Calculated properties

| Formula | Space group | Case | Method | Remark | Result |
|---|---|---|---|---|---|
| Mg$_4$PtCu | I422, tetragonal | - | r²SCAN+D3(BJ)-ATM+SOC | doubtful | DOS within ~0.2 eV of E$_F$ 0.406 states/eV per atom |
| InAl$_3$N$_2$As$_2$ | P3m1, trigonal | at 5 GPa | rev-vdW-DF2 | - | DOS within ~0.2 eV of E$_F$ 0.085 states/eV per atom |
| Ca$_2$Au$_2$PSb | P3m1, trigonal | at 4 GPa | optB86b-vdW | - | DOS within ~0.2 eV of E$_F$ 0.068 states/eV per atom |
| TaWS$_4$ | P$\bar{6}$m2, hexagonal | - | LDA | - | DOS within ~0.2 eV of E$_F$ 0.396 states/eV per atom |
| SrScZn2Ga2 | P-3m1 | - | LDA+U+SOC | - | DOS within ~0.2 eV of E$_F$ 0.426 states/eV per atom |
| Ga$_5$N$_2$Sb$_3$ | Imm2, orthorhombic | - | r²SCAN | - | DOS within ~0.2 eV of E$_F$ 0.215 states/eV per atom |
| Ba$_2$Sc$_2$P$_2$C | I4/mmm, tetragonal | in the unit cell of Ba$_2$Sc$_2$P$_2$O | GGA-PBEsol | - | DOS within ~0.2 eV of E$_F$ 0.282 states/eV per atom |
| CaAg$_2$In | P4/mmm, tetragonal | - | GAM | - | DOS within ~0.2 eV of E$_F$ 0.529 states/eV per atom; G$_{VRH}$ 18.82 GPa; Hill-averaged Young's modulus 48.32 GPa; C$_{11}$ 55.78 GPa; C$_{12}$ 25.31 GPa; C$_{13}$ 32.68 GPa |
| Y$_2$Hf$_2$GeSi | P4mm, tetragonal | - | AM05 | - | DOS within ~0.2 eV of E$_F$ 0.811 states/eV per atom |
| Y$_2$HfTi$_3$Ir$_4$ | C222, orthorhombic | [100] axis strained by +1.6%, remaining dimensions unchanged | GGA-PBEsol | - | DOS within ~0.2 eV of E$_F$ 0.982 states/eV per atom; strain energy 3.251 meV/atom; tension-positive uniaxial stress 3.289 GPa |
| HfTa$_2$CN$_2$ | Immm, orthorhombic | - | GAM | - | DOS within ~0.2 eV of E$_F$ 0.284 states/eV per atom |
| hcp Hf | P63/mmc | -0.5% biaxial strain in the (10-10) plane | HSEsol | - | DOS within ~0.2 eV of E$_F$ 0.493 states/eV per atom; Fermi velocity averaged over the Fermi surface 5.553 10⁵ m/s; strain energy 0.604 meV/atom; avg. in-plane stress (+ = tension) -0.982 GPa |
| Hf$_2$ZrTaSi$_2$ | Fmm2, orthorhombic | - | optB86b-vdW | - | DOS within ~0.2 eV of E$_F$ 0.419 states/eV per atom |
| ScGe$_2$ | Cmcm, orthorhombic | (001) biaxial strain, ε = -1% | GGA-PBEsol | - | DOS within ~0.2 eV of E$_F$ 0.370 states/eV per atom; strain energy 1.931 meV/atom; avg. in-plane stress (+ = tension) -1.794 GPa |
| TaWMoAs3 | R3 | - | HISS+SOC | - | DOS within ~0.2 eV of E$_F$ 0.436 states/eV per atom |
| MoVC | Cmmm | - | r²SCAN-L | - | DOS within ~0.2 eV of E$_F$ 0.746 states/eV per atom |